Formula & Space group & Case & Method & Remark & Result \\
\hline
Ta & Im-3m & Ir on Ta's site at the 1/2⟨111⟩ screw dislocation, Burgers vector 1/2⟨111⟩, line along ⟨111⟩, one defect per 8.5 Å of line & PBEsol & - & Ir nearest-neighbour distance in bulk 2.80 Å; Lowdin charge of Ir, bulk 0.33 e \\
extra Ir atom in organosilicate glass (SiCOH) with CH$_2$ as a quarter of its bridges & - & charge state q = +3, lowest-energy site per supercell, averaged over supercells & r2SCAN & this method missed its lab check; the glass is a bond-switching model & shortest interatomic distance from Ir 1.72 Å \\
additional Ir atom in phosphosilicate glass (PSG) containing one P atom for every eight Si atoms & - & charge state q = +3, lowest-energy site per supercell, averaged over supercells & r2SCAN & this method missed its lab check; the glass is a bond-switching model & shortest interatomic distance from Ir 1.82 Å \\
an extra Ir atom in amorphous ZrO2 & - & charge 0, mean over cells' lowest sites & r2SCAN & this method missed its lab check; a learned potential made the glass & shortest interatomic distance from Ir 1.98 Å \\
silicon (Si) & Fd-3m & substitutional Ir on the Si site at a perfect 60° dislocation, Burgers vector 1/2⟨110⟩, line along ⟨110⟩, glide plane (111), core structure: glide set, with a 5/7 ring and its core atoms paired along the line, one defect per 15.4 Å of line & r2SCAN & - & shortest interatomic distance from Ir in the bulk crystal (charge state +1) 2.32 Å; q_Löwdin(Ir), bulk, defect charge +1 0.17 e \\